DFT results

[rev-vdW-DF2//r2SCAN+rVV10] clean (0001) surface of ruthenium, reaction [C4H9N]H* + Hf(NMe2)4 → [C4H9N]Hf(NMe2)3* + HNMe2 (Hf(NMe2)4 = tetrakis(dimethylamido)hafnium) at a full inhibitor layer of butylamine (bound by BuNH2 → C4H10N* + ½ H2; 2.5 per nm²), 1.57 nm² cell (remark: not checked against measurements; the separated products may be too high): reaction energy (from the separated reactants to the separated products) = 0.25 eV
[PBE0-D3(BJ)//ωB97X-D3(BJ)] gas-phase dissociative ionization e⁻ + Ta(SiMe3)F4 → Ta(SiMe3)F3⁺ + F + 2 e⁻ (remark: not checked against measurements): thermochemical threshold energy at 0 K = 12.53 eV
[PBEsol ΔSCF on r2SCAN+rVV10 geometries] bare W(110), surface W atom (bonded to H and 10 W; level with the adsorbate-free surface's top heavy atom; one of 2 alike) beside reacted HexSH (split into C6H13S (on W) and H (on W)), coverage 0.88 per nm² (remark: its lab check passed, but had no case like this; other products may be lower): core-level W 4f7/2 binding energy (from the Fermi level, calibrated to one measured line) = 31.20 eV, core-level W 4f7/2 binding-energy shift (relative to the substrate's own line) = -0.19 eV
[harmonic transition-state theory on optB88-vdW//rev-vdW-DF2] the reaction COH* → OH* + C* on Co(0001) (remark: the same calculation in rev-vdW-DF2 missed its lab check on barriers): log10 of the forward rate constant in s⁻¹ (200 °C) = -3.1, log10 of the forward rate constant in s⁻¹ (300 °C) = -0.4, log10 of the forward rate constant in s⁻¹ (400 °C) = 1.5, log10 of the backward rate constant in s⁻¹ (300 °C, per site at unit coverages) = -0.2
[ωB97M-V/SMD//B3LYP-D4] first intermediate in the aqueous cleavage of the Si-O bond of Si(OSi(OH)3)2F-OSi(OH)3 (a cluster model of SiO2) by water, 3 further explicit waters, in pure water, associative path; at this point: adduct: Si-O Wiberg bond order (bond to the leaving group) = 0.60, intrinsic atomic orbital charge on the central Si = 1.96 e, intrinsic atomic orbital charge on the leaving O = -1.02 e
[one-shot HSE06 on r2SCAN+rVV10 orbitals and geometries] free-standing ZrO₂ slab (parent phase: polar orthorhombic Pca21, orientation: (111), cation layers: 5), polar axis c, with 3 H2O taken up on each face and 1 × (H⁺ taken off on the positive face and H⁺ added on the negative face) per 46 Å² cell (remark: this method missed its lab check; sensitive to the arrangement of H; the k-mesh can miss a band edge): ionisation energy (from the bulk band edge, polarization's positive face) = 6.56 eV, ionisation energy (from the bulk band edge, polarization's negative face) = 6.99 eV
[transition-state theory on r2SCAN+rVV10] Si₄O₅N₂ in the amorphous state, reaction Si-N + H2O → Si-OH + H-N of one molecule with one Si-N bond, at one 1.73 Å bond picked as typical, with the attacked Si bonded to 2 O and 2 N, and the leaving N to 3 Si at angles of 131° and 131° to the bond (remark: not checked against measurements; a learned potential made the glass; rough, as the saddle's unstable mode wasn't resolved; the attacked bond doesn't fully break; a higher saddle may lie on the way; no tunnelling or back reaction): log10 of the prefactor in s⁻¹ (including the zero-point term, 900 °C) = 11.8
[optB88-vdW//rev-vdW-DF2] elementary step TiNBr₂* → TiNBr* + Br* at the N/Ti-terminated (100) surface of TiN (remark: the same calculation in rev-vdW-DF2 missed its lab check; the saddle has no imaginary mode on a rigid slab): activation barrier from the adsorbed reactant = 1.31 eV
[r²SCAN] amorphous InGaO_x (In/Ga = 3/1), In atom (neighbours O at 2.11, 2.14, 2.16 and 2.21 Å; nearest metal In at 2.90 Å; 2.14 Å from the defect) with the most spin in its sphere at an O vacancy holding one H (charge 0; as H on metal; the missing O was bonded to 2 In and 1 Ga; nearest metals In at 2.0 Å, In at 2.1 Å, In at 3.4 Å, In at 3.5 Å and In at 3.7 Å) (remark: a learned potential made the glass; this form is never the stable one in HSE06): net s spin on the atom (in its PAW sphere) = 0.083 electrons, net p spin on the atom (in its PAW sphere) = 0.063 electrons, net d spin on the atom (in its PAW sphere) = 0.009 electrons
[optB88-vdW//rev-vdW-DF2] the reaction CH3NH* → CH2NH* + H* on Ir(111) (remark: not checked against measurements): reaction energy (each species adsorbed separately) = -0.24 eV
[PBE0-D3(BJ)/SMD//B3LYP-D4] aqueous cleavage of the Al-O bond of Al(OH)2(H2O)-OSi(OH)3 (a cluster model of a silicate of Al) by water, 3 further explicit waters, in pure water, hydrolysis (remark: this method missed its lab check; the change with temperature is unreliable; the metal has fewer neighbors than in many solids, so may react far more easily than its film; the metal may hold too few waters; ωB97M-V's barriers on metals are below measured ones; forms with a further bridge, which can be much lower, were left out): log10 of the Eyring rate per bond in s⁻¹ (80 °C, in pure water) = 6.3, log10 of the Eyring rate per bond in s⁻¹ (160 °C, in pure water) = 7.1
[harmonic transition-state theory on RPBE//rev-vdW-DF2] the reaction TaCp(CO)4* → Ta(CO)4* + (Cp)* on Al-terminated Al3Ta(110) (remark: the reactant is unbound in this method, so this means little): log10 of the forward rate constant in s⁻¹ (200 °C) = 8.0, log10 of the forward rate constant in s⁻¹ (300 °C) = 9.0, log10 of the forward rate constant in s⁻¹ (400 °C) = 9.6